Calculated properties

AuRuZrSc (P4mm), keeping the ScZrRuRh lattice | r2SCAN meta-GGA | mean nearest-neighbour (NN) spacing 2.768 Å | average Au-site bond length (8 nearest neighbors) 2.855 Å